Computed values

- NbTi₂MoN₄ [R3m]: TPSS density of states N(E) averaged over approximately EF ± 0.2 eV 0.470 states/eV per atom
- CuTiSi [P6₃/mmc]: LDA (VWN) density of states N(E) averaged over approximately EF ± 0.2 eV 0.431 states/eV per atom
- RhFe₄ [I4/m]: DFT-PBEsol density of states N(E) averaged over approximately EF ± 0.2 eV 0.882 states/eV per atom, spin polarisation near the Fermi level 11.64 %, max. atomic spin moment ms 2.541 μB, volumetric magnetocrystalline anisotropy Kmc (positive for easy axis, negative for easy plane) 0.759 MJ/m³, atomic orbital magnetic moment (most magnetic element) 0.057 μB
- Ti2SbBi [R-3m]: DFT (LDA) density of states N(E) averaged over approximately EF ± 0.2 eV 0.915 states/eV per atom, Fermi velocity averaged over the Fermi surface 2.309 10⁵ m/s
- Pb₇La₃ [Cmmm]: DFT (r2SCAN) density of states N(E) averaged over approximately EF ± 0.2 eV 0.458 states/eV per atom, G_VRH 26.01 GPa, polycrystalline Young's modulus (Hill) 66.56 GPa, νH 0.279, isotropic aggregate VP 2.923 km/s, vt (polycrystal) 1.617 km/s
- GaRu₄Y₄ [C2/m]: hybrid DFT (HSE06) density of states N(E) averaged over approximately EF ± 0.2 eV 0.524 states/eV per atom
- Zr3CrAl2C2 [P3m1]: rSCAN density of states N(E) averaged over approximately EF ± 0.2 eV 0.342 states/eV per atom, spin polarisation near the Fermi level 13.92 %, max. atomic spin moment ms 2.403 μB
- Mn8Sn [I4/mmm]: DFT (LDA) density of states N(E) averaged over approximately EF ± 0.2 eV 1.174 states/eV per atom